{"compound": "Nb4S5Se3", "space_group": "P3m1", "system": "+3% biaxial strain in the (0001) plane", "method": "LDA (VWN)", "remark": "doubtful", "density of states within about 0.4 eV of the Fermi energy [states/eV per atom]": 0.730}
{"compound": "WTi3O8", "space_group": "C2/m, #12", "method": "SCAN", "density of states within about 0.4 eV of the Fermi energy [states/eV per atom]": 0.381, "spin polarisation near the Fermi level [%]": 56.93, "maximum atom-resolved spin moment [μB]": 0.905}
{"compound": "Mo3ZrS8", "space_group": "P-6m2, #187", "method": "DFT (LDA)", "density of states within about 0.4 eV of the Fermi energy [states/eV per atom]": 0.147}
{"compound": "Ta2Re2SeTe7", "space_group": "P3m1, #156", "system": "at a pressure of 4.5 GPa", "method": "r2SCAN+rVV10", "density of states within about 0.4 eV of the Fermi energy [states/eV per atom]": 0.677}
{"compound": "MnFe2Ni9", "space_group": "P-3m1, #164", "system": "+1.5% isotropic strain within the (0001) plane", "method": "DFT-PBEsol", "density of states within about 0.4 eV of the Fermi energy [states/eV per atom]": 0.847, "spin polarisation near the Fermi level [%]": -36.79, "maximum atom-resolved spin moment [μB]": 3.221, "strain energy per atom [meV/atom]": 6.605, "mean in-plane stress (negative in compression) [GPa]": 6.324}
{"compound": "PtCo7Ge7Si", "space_group": "Cm, #8", "system": "-2% isotropic strain within the (010) plane", "method": "r2SCAN+rVV10", "remark": "doubtful", "density of states within about 0.4 eV of the Fermi energy [states/eV per atom]": 0.539}
{"compound": "AgVS2", "space_group": "C2/m, #12", "method": "DFT-PBE", "density of states within about 0.4 eV of the Fermi energy [states/eV per atom]": 0.453}
{"compound": "GaB5N3P3", "space_group": "Amm2, #38", "method": "PBEsol+D3(BJ)", "density of states within about 0.4 eV of the Fermi energy [states/eV per atom]": 0.022}
{"compound": "Ta3SnS6", "space_group": "P63/mcm, #193", "system": "-2.4% isotropic strain within the (11-20) plane", "method": "DFT-PBEsol", "remark": "doubtful", "density of states within about 0.4 eV of the Fermi energy [states/eV per atom]": 0.256}
{"compound": "MgV2O4", "space_group": "I41/amd", "system": "+1% biaxial strain in the (001) plane", "method": "DFT-r2SCAN", "density of states within about 0.4 eV of the Fermi energy [states/eV per atom]": 0.478}
{"compound": "ordered NiGe0.375Si0.625", "space_group": "Cm, #8", "system": "-2.4% uniaxial deformation along [010], cell otherwise fixed", "method": "DFT-PBEsol", "density of states within about 0.4 eV of the Fermi energy [states/eV per atom]": 0.284, "strain energy per atom [meV/atom]": 5.443, "uniaxial stress (+ tensile, − compressive) [GPa]": -5.759}
{"compound": "LiInIr4O8", "space_group": "F-43m, #216", "method": "DFT-r2SCAN", "remark": "doubtful", "density of states within about 0.4 eV of the Fermi energy [states/eV per atom]": 0.183}